Computed values

Task: estimate the r2SCAN+rVV10 result for triisobutylaluminium adsorbed on a full inhibitor layer of butanethiol (bound by BuSH → C4H9S* + ½ H2; 5.7 per nm²) on bare Ru(0001) (1.57 nm² cell).
Answer: d(Al_mol···H_inh), shortest 3.04 angstrom, height of the precursor's Al relative to the undisturbed layer's topmost non-H atom 3.2 angstrom and net QTAIM (Bader) charge of the adsorbed species 0.01 e

Task: estimate the r2SCAN+rVV10 result for triethylaluminium adsorbed on a full inhibitor layer of butanethiol (bound by BuSH → C4H9S* + ½ H2; 6.1 per nm²) on bare W(110) surface (in-plane cell area 1.48 nm²).
Answer: d(Al_mol···H_inh), shortest 2.41 angstrom, height of the precursor's Al relative to the undisturbed layer's topmost non-H atom 3.0 angstrom and net QTAIM (Bader) charge of the adsorbed species 0.00 e